Compound; Space group; Case; Theory; Remark; Result
SnKPS₄; No. 14; missing S atom, lattice site 4e (0.13, 0.08, 0.93), growth environment where the defect forms most readily; r2SCAN with HSE06 band edges; further charges may be stable; "formation energy with Fermi level at valence band top (charge +2) -0.37 eV; formation energy with Fermi level at valence band top (charge +1) 0.34 eV; formation energy with Fermi level at valence band top (charge 0) 0.84 eV"
ZnCd₂Te₂Se; No. 36; missing Te atom, in the growth environment that most promotes this defect; r2SCAN+rVV10 with HSE06 band edges; -; "formation energy with Fermi level at valence band top (charge +2) 0.19 eV; formation energy with Fermi level at valence band top (charge 0) 1.55 eV; formation energy with Fermi level at valence band top (charge -1) 3.54 eV; formation energy with Fermi level at valence band top (charge -2) 5.11 eV"
Ag2CdSiSe2S2; C2; interstitial H, in the growth that favours it most; r2SCAN with HSE06 band edges; -; "formation energy with Fermi level at valence band top (charge +1) 0.53 eV; formation energy with Fermi level at valence band top (charge -1) 3.03 eV"
HfSrSi₃O₉; No. 188; N on the O site, Wyckoff site 6k, x = 0.42, y = 0.29, z = 0.25, growth conditions minimizing the defect formation energy; r2SCAN with HSE06 band edges; further charges may be stable; "formation energy with Fermi level at valence band top (charge 0) 2.43 eV; formation energy with Fermi level at valence band top (charge -1) 5.12 eV"
KSb; No. 14; Te on the Sb site, lattice site 4e (0.32, 0.6, 0.29), growth environment where the defect forms most readily; r2SCAN+rVV10 with HSE06 band edges; -; "formation energy with Fermi level at valence band top (charge +1) 0.63 eV; formation energy with Fermi level at valence band top (charge 0) 1.18 eV; formation energy with Fermi level at valence band top (charge -1) 2.10 eV; formation energy with Fermi level at valence band top (charge -2) 3.58 eV; formation energy with Fermi level at valence band top (charge -3) 5.23 eV"
orthorhombic Zn₂BaAs₂; -; C on the As site, 4c site at fractional coordinates (0.35, 0.25, 0.04), growth optimized for forming this defect; r2SCAN with HSE06 band edges; -; "formation energy with Fermi level at valence band top (charge 0) 2.63 eV; formation energy with Fermi level at valence band top (charge -1) 2.64 eV"
1T-HfS₂; -; interstitial H atom, in the growth environment that most promotes this defect; r2SCAN+rVV10 with HSE06 band edges; -; "formation energy with Fermi level at valence band top (charge +1) 0.01 eV; formation energy with Fermi level at valence band top (charge -1) 3.36 eV"
Ag2Cd3P10; R3m; N on P's site, site 9b at 0.18 0.82 0.24, in the growth that favours it most; r2SCAN with HSE06 band edges; -; "formation energy with Fermi level at valence band top (charge +2) 2.43 eV; formation energy with Fermi level at valence band top (charge 0) 1.63 eV; formation energy with Fermi level at valence band top (charge -1) 3.42 eV; formation energy with Fermi level at valence band top (charge -2) 5.41 eV"
high-pressure clinoenstatite (MgSiO₃); No. 15; Cl on the O site, Wyckoff position 8f (0.12, 0.27, 0.13), at the chemical potential limit most favorable to the defect; r2SCAN with HSE06 band edges; further charges may be stable; "formation energy with Fermi level at valence band top (charge +1) -1.23 eV; formation energy with Fermi level at valence band top (charge 0) 4.31 eV; formation energy with Fermi level at valence band top (charge -1) 9.76 eV"
ZrInCuSe₃; No. 63; Se interstitial, in the growth environment that most promotes this defect; r2SCAN with HSE06 band edges; further charges may be stable; "formation energy with Fermi level at valence band top (charge 0) 2.35 eV; formation energy with Fermi level at valence band top (charge -1) 3.30 eV; formation energy with Fermi level at valence band top (charge -2) 3.90 eV"
SrCuScSe2S; Cmcm; Li on Sr's site, in the growth that favours it most; r2SCAN with HSE06 band edges; -; "formation energy with Fermi level at valence band top (charge 0) 1.01 eV; formation energy with Fermi level at valence band top (charge -1) 1.03 eV"
RbOH·H2O; Cmc21; N on O's site, site 4a at 0 0.47 0.1, in the growth that favours it most; r2SCAN with HSE06 band edges; -; "formation energy with Fermi level at valence band top (charge +1) 2.13 eV; formation energy with Fermi level at valence band top (charge 0) 3.66 eV; formation energy with Fermi level at valence band top (charge -1) 5.91 eV"